Calculated properties

the reaction cyclo[CCH(O)CH2CHCHCH]* + O* → cyclo[CCH(O)CHCHCHCH]* + OH* on Ru(10-11) by harmonic transition-state theory on rev-vdW-DF2 (remark: this method missed its lab check on barriers; a much lower path may exist) -> common logarithm of the rate constant of the forward reaction in s⁻¹ per site, at 200 °C and unit coverages -2.8, common logarithm of the rate constant of the forward reaction in s⁻¹ per site, at 300 °C and unit coverages 0.0, common logarithm of the rate constant of the forward reaction in s⁻¹ per site, at 400 °C and unit coverages 2.0, log10 of the site-normalized backward rate constant in s⁻¹ at unit coverages, 300 °C 0.5
gaseous FeH(CO), name: carbonylhydridoiron by binary-encounter-Bethe (BEB) theory on Hartree-Fock orbitals with an ωB97M-V threshold (remark: not checked against measurements; Hartree-Fock's electronic state may differ from DFT's) -> ionization rate constant Kiz for Maxwellian electrons at Te = 2 eV 2e-16 m³/s, ionization rate constant Kiz for Maxwellian electrons at Te = 3 eV 1.4e-15 m³/s, ionization rate constant Kiz for Maxwellian electrons at Te = 5 eV 8.4e-15 m³/s, ionization rate constant Kiz for Maxwellian electrons at Te = 10 eV 4.2e-14 m³/s
In-Ga-Zn oxide (amorphous, 1:1:2 metal atomic ratio), O vacancy holding one H (charge 0; with one electron trapped on metals) by DFT (r2SCAN) (remark: not checked against measurements; a learned potential made the glass; such forms are almost never the stable ones; most sites may ionize in a larger cell) -> SD of the complete ESR hyperfine pattern from In, Ga and H (12-site average) 316.4 mT, lowest root-mean-square width of the overall ESR hyperfine envelope from In, Ga and H nuclei among 12 sites 24.1 mT, SD of the complete ESR hyperfine pattern from In, Ga and H (maximum of 12 sites) 600.1 mT, 1σ spread of ΔB_rms for the full ESR pattern from In, Ga and H hyperfine splittings (12 sites) 203.9 mT
gas-phase DI channel e⁻ + WSCl₄ → 2e⁻ + WSCl₃⁺ + Cl by B2GP-PLYP-D3(BJ)//ωB97X-D3(BJ) (remark: not checked against measurements) -> thermodynamic threshold energy at 0 K 10.56 eV
Mo [Im-3m, cubic], constant hydrostatic P = 8 GPa, tension ∥ [111], other σij relaxed, σ and ε referenced to the state under P alone by DFT (r2SCAN) -> minimum eigenvalue of the acoustic tensor at 22.5% tensile strain 34.6 GPa
gaseous WCl3⁻, anion of: tungsten trichloride by ωB97M-V//ωB97X-D3(BJ) -> spin multiplicity of the lowest electronic state 5
gas-phase dissociation Hdmae → (CH3)2NCHCH2OH + H, parent molecule: 2-dimethylaminoethanol by CCSD(T)//ωB97X-D3(BJ) (remark: not checked against measurements) -> energy required to break the bond at T = 0 K 3.92 eV
wurtzite AlN with C on 2.08% of the anion sites and O on 2.08% of the anion sites, stress-free, Al48CN46O cell by DFT (LDA) (remark: not checked against measurements) -> a 3.094 Å, c lattice parameter 4.946 Å
In-Ga-Zn oxide (amorphous, 1:2:1 metal atomic ratio), In atom (bonded to 6 O at 2.10 to 2.29 Å), pristine structure from quench run 3 by DFT (r2SCAN) (remark: such values missed their lab check, which had only other elements; a learned potential made the glass) -> ¹¹⁵In nuclear quadrupole coupling constant (C_Q) 95 MHz, electric field gradient asymmetry parameter 0.89
CoSi₂(553) surface, CaF₂ structure, non-reconstructed, cut off-axis from (111), complete Si–Co–Si sandwich atop each terrace, step-edge termination of minimum PBEsol energy midway between the Si-rich and Co-rich limits, fewest neighbors on Co (6), no excess of either element by DFT-PBEsol (remark: not checked against measurements) -> surface energy γ 1.90 J/m²
In-Ga-Zn oxide (amorphous, 10:1:1 metal atomic ratio), O atom (bonded to 4 In; 3.29 Å from the defect) at an O vacancy holding one H (charge -1; as H on metal; the missing O was bonded to 3 In and 1 Zn; nearest metals In at 1.7 Å, In at 2.0 Å, In at 2.3 Å, In at 3.5 Å and In at 3.9 Å) by LAK on r²SCAN geometries (remark: such values missed their lab check; a learned potential made the glass; it may ionize in a larger cell; metals trap two of the electrons, and in HSE06 such forms are almost never as stable as charge +1) -> ¹⁷O QCC (C_Q) -2.34 MHz
a free-standing (001) film of 6 cation layers cut from polar orthorhombic (Pca21) HfO2, polar axis c, with 2 H2O taken up on each face per 26 Å² cell, faces named by its polarization as cut by HSE06 on r²SCAN+rVV10 geometries (remark: not checked against measurements; the film left that phase as it relaxed, and what it became depends on the search; sensitive to the arrangement of H) -> vacuum level offset ΔE_vac (positive polar face minus negative polar face) 0.01 eV
reaction NiCl2(g) + H2(g) → Ni(s) + 2 HCl(g) by r²SCAN+rVV10//rev-vdW-DF2 (remark: this method missed its lab check, putting depositions too far uphill) -> reaction energy (electronic) -1.07 eV, reaction free energy at 200 °C with each gas at 1 bar -0.93 eV, reaction free energy at 300 °C with each gas at 1 bar -0.91 eV, reaction free energy at 400 °C with each gas at 1 bar -0.89 eV
AsH₃ adsorbed on Si(100)-(2×1) with one OH and one H per dimer, all OH on the same side of the row, molecularly adsorbed at 0.85 per nm² by RPBE-D3//r²SCAN+rVV10 (remark: not checked against measurements) -> adsorption energy E_ads (negative = exothermic) -0.26 eV
a-Si₃N₄ slab terminated by NH₂ (4.3 nm⁻²) and NH (4.3 nm⁻²), MoO2Cl2 adsorbed on a full inhibitor layer of 1,2,4-triazole (bound by triazole + NH2* → C2H2N3* + NH3; 3.4 per nm²), 10 Pa gas pressure, 1.16 nm² cell by transition-state theory on rev-vdW-DF2//r²SCAN+rVV10 (remark: not checked against measurements; one patch of a glass that a learned potential made; the slab has a lower form; with estimated vibrations) -> log10 of the equilibrium fractional coverage of the molecular (non-dissociated) precursor state at 400 °C, ignoring its reactions -5.5
amorphous Al₂O₃ film on amorphous InGaZn₄O₇, Zn atom (bonded to 3 O at 1.86 to 1.93 Å; 3.3 Å from the defect's centre; 1.6 Å into the amorphous InGaZn4O7 from the interface) at an O vacancy with 2 N in place of 2 O beside it (charge 0; 1.3 Å into the amorphous Al2O3 from the interface) in a stack by HSE06 ΔSCF (remark: atoms' shifts narrowly missed their lab check; one small model of the interface; includes a wider rearrangement of the stack; atoms move off their sites) -> Zn 2p chemical shift relative to the same atom in the absence of the defect 0.36 eV